{"compound": "Zn2(TeO3)Cl2", "space_group": "Pccn", "method": "r2SCAN+rVV10", "magnetic moment [μB/atom]": 0.00}
{"compound": "Na4 Pd3", "space_group": "P6/mmm, No. 191", "method": "r2SCAN", "magnetic moment [μB/atom]": 0.00}
{"compound": "Ag4 Yb1", "space_group": "I4/m, No. 87", "method": "PBE", "magnetic moment [μB/atom]": 0.00}
{"compound": "Bi1 Br1 S1", "space_group": "Pmmn, No. 59", "method": "HSE06+D3", "magnetic moment [μB/atom]": 0.00}
{"compound": "O1 S7 Ti4", "space_group": "P21/m, No. 11", "method": "r2SCAN", "magnetic moment [μB/atom]": 0.00}
{"compound": "Br4 Cl4 Th1 Ti1", "space_group": "I-4, No. 82", "method": "r2SCAN+rVV10", "magnetic moment [μB/atom]": 0.00}
{"compound": "B4 Li5 Tl1", "space_group": "Pmm2, No. 25", "method": "r2SCAN", "magnetic moment [μB/atom]": 0.00}
{"compound": "Mg4Pt3Sb4", "space_group": "P-43m", "method": "r2SCAN", "magnetic moment [μB/atom]": 0.00}